Simulation summary

Crystal; Symmetry; Case; Theory; Remark; Result
FeCo5; P-62m; zinc-on-cobalt substitution (next to 10 Co and 2 Fe), 1 in 30; DFT (PBEsol); -; "cell length a 4.272 angstrom; lattice constant c 4.011 angstrom; average distance from the dopant site to its 12 nearest neighbors 2.493 angstrom; relative change in mean atomic volume 0.588 %"
Y2Sb; P4/nmm; -; DFT (PBEsol); -; E_form -0.89 eV/atom
Ba4SnP; P4/mmm; (101) surface, 4.6 Å film; HISS+SOC; doubtful: it includes the strain energy of another functional's geometry; surface energy per unit area 0.34 J/m^2
CsP2H3O6; P-1; neutral O vacancy (site 3 of 6), 24-atom cell, from the pure elements; WC; doubtful: it includes the strain energy of another functional's geometry; defect formation energy 4.12 eV
WMoS2SeTe; P3m1; neutral Te vacancy (site 2 of 2), 36-atom cell; r2SCAN+rVV10; -; "average outward relaxation of the first-neighbor shell around the defect -0.080 angstrom; displacement d_max of the most displaced host atom 0.096 angstrom"
Hf2CSi(11-20) surface; P63/mmc; 4.9 Å film; DFT-LDA; -; DOS within ~0.2 eV of EF 0.702 states/eV per atom
ordered BeGe0.5Si0.5P2; I-4; tin-on-phosphorus substitution, 1 in 16; OFR2; doubtful: it includes the strain energy of another functional's geometry; substitution energy 2.25 eV
AuSn2Sb; R-3m; (11-20) surface, 4.2 Å film; PET-OMat-S (machine-learned potential); -; surface energy per unit area 0.36 J/m^2